the gas-phase ion-pair formation e⁻ + AlMe3(NCMe) → AlMe2(NCMe)⁺ + CH3⁻ + e⁻, NCMe: acetonitrile by r2SCAN-D4//ωB97X-D3(BJ) (remark: not checked against measurements) => thermochemical threshold at 0 K 8.13 eV